Calculations on bcc metallic lithium (-0.75% equibiaxial strain in (111)) with PET-OMat-S (machine-learned potential) yield a strain energy Es of 0.209 meV per atom and a direction-averaged in-plane stress σip (positive for tension) of -0.222 GPa.
Calculations on B2NP in P-4m2, no. 115 ([001] axis strained uniaxially by -1%) with DFT-r2SCAN yield a strain energy Es of 1.373 meV per atom and a σ (uniaxial, tension positive) of -4.761 GPa.